DFT (r2SCAN) gives Al3In (I4/mmm, tetragonal) (+2% biaxial strain in the (001) plane) (remark: doubtful: the k-mesh, or the interpolation on it, may be too coarse; without LO-TO splitting) a highest Γ-point phonon frequency of 263 cm-1.